Calculated properties

* CuPt-type In<sub>0.5</sub>Ga<sub>0.5</sub>P: MACE-MPA-0 (machine-learned potential) energy relative to the P-4m2 phase 14.57 meV/atom
* cubic AuNiTe (space group F-43m, No. 216): r2SCAN DOS near E<sub>F</sub> (about ±0.2 eV) 0.498 states/eV per atom, mean Fermi speed 6.368 10⁵ m/s, free-carrier plasma energy averaged over all directions 5.383 eV, ρ × λ (directional average) 11.28 10⁻¹⁶ Ω m²